DFT results

BeGaAlTe$_{4}$ in I$\bar{4}$ | PBEsol+D3(BJ)-ATM+SOC | lowest zone-centre optic mode frequency (negative when imaginary) 65.15 cm^-1
HfAuCu$_{4}$ in F$\bar{4}$3m, (001) plane strained biaxially by +2% | PET-OMat-S (machine-learned potential) | lowest zone-centre optic mode frequency (negative when imaginary) 87.84 cm^-1
Al2SSe2 in Imm2, on the lattice of Ga2SSe2 | PET-OMAD-S (machine-learned potential) | lowest zone-centre optic mode frequency (negative when imaginary) 101.7 cm^-1
ordered Ga$_{0.5}$Al$_{0.5}$N in Pmmn, sheared by +3% between the [010] and [001] axes | PBEsol | lowest zone-centre optic mode frequency (negative when imaginary) 151.7 cm^-1 | isotropic average of the lattice thermal conductivity tensor at 300 K 15.56 W/mK | mean phonon thermal conductivity κ$_{ph}$ at 300 K, excluding phonon-isotope scattering 15.64 W/mK
RuPt$_{2}$RhAl$_{2}$ in P$\bar{4}$m2 | HSE06 | lowest zone-centre optic mode frequency (negative when imaginary) 65.70 cm^-1
K2CdGeS4 in I-4 | r2SCAN | lowest zone-centre optic mode frequency (negative when imaginary) 59.91 cm^-1 | one-third of the trace of the high-frequency dielectric tensor 4.186 | zero-frequency electronic refractive index (directional average) 2.046 | Δn (n$_{e}$ − n$_{o}$) -0.096
Al2WO6 in P-31m | PET-MAD-S 1.6 (machine-learned potential) | lowest zone-centre optic mode frequency (negative when imaginary) 258.1 cm^-1 | isotropic average of the lattice thermal conductivity tensor at 300 K 20.45 W/mK | in-plane (⊥ c) lattice thermal conductivity at 300 K 19.31 W/mK | c-axis component of the lattice thermal conductivity tensor at 300 K 22.73 W/mK | mean phonon thermal conductivity κ$_{ph}$ at 300 K, excluding phonon-isotope scattering 20.64 W/mK
Ru5Ni in P-6m2, +3.6% uniaxial strain along [1-100] | PBEsol | lowest zone-centre optic mode frequency (negative when imaginary) 82.43 cm^-1